## nickel manganese vanadium oxide NiMnV4O12 (C2)
Boltzmann equation in r2SCAN+U results
κ_C/(κ_P + κ_C) at T = 300 K (r2SCAN+U phonon BTE): 19.00 %
average phonon linewidth-to-frequency ratio at 300 K from the Boltzmann transport equation with r2SCAN+U: 3.20 %

## lanthanum iridium oxide La2IrO6 (P2_1/c), (100) slab
DFT-r2SCAN results
E_surf: 0.7 J m⁻²

## zirconium iron silicide ZrFe3Si2 (C2/m), (100) slab
DFT-r2SCAN results
E_surf: 2.0 J m⁻²

## magnesium cadmium selenide Mg2CdSe3 (Cmc2_1), (310) slab
r2SCAN+rVV10 results
E_surf: 0.5 J m⁻²